crystal, space group, case, method, remark, result
Nb2Mn3Pd, "P6_3/mmc, #194", "Li on the Pd site (Li_{Pd}), 1 of 6 replaced", r2SCAN+rVV10+SOC, "doubtful: the average over energy may be far from the value at the Fermi level itself, and can even change the other way", D(E) averaged from about 0.4 eV below to about 0.4 eV above EF 0.861 states/eV per atom
LuLaO2, "R-3m, #166", "neutral vacant O site (Va_{O}), supercell of 28 atoms", HSE06, -, D(E) averaged from about 0.4 eV below to about 0.4 eV above EF 0.172 states/eV per atom
W4C3Si, P63/mmc, "N substituting for C (site 1 of 2), 16.7% N", r2SCAN+SOC, -, D(E) averaged from about 0.4 eV below to about 0.4 eV above EF 0.509 states/eV per atom
RuN2, Pnnm, "C substituting for N, 12.5% C", r²SCAN, -, D(E) averaged from about 0.4 eV below to about 0.4 eV above EF 0.360 states/eV per atom
CoRu3Ag6Cu6, Pm, -, HSE06, -, D(E) averaged from about 0.4 eV below to about 0.4 eV above EF 0.355 states/eV per atom; DOS spin polarization near EF -22.32 %; highest spin magnetic moment among all atomic sites 2.240 μ_B
Ta5Ti3C8, C2/m, -, vdW-DF3-opt1, -, D(E) averaged from about 0.4 eV below to about 0.4 eV above EF 0.313 states/eV per atom
Hf6CuGa2, "P-62m, #189", "neutral Ga-on-Hf antisite defect (Ga_{Hf}) (14-fold site), supercell of 27 atoms", r2SCAN-L, -, D(E) averaged from about 0.4 eV below to about 0.4 eV above EF 0.813 states/eV per atom
ZrCuGeAs, "P4/nmm, #129", "Zn on the Cu site (Zn_{Cu}), 1 of 8 replaced", HSE06, -, D(E) averaged from about 0.4 eV below to about 0.4 eV above EF 0.185 states/eV per atom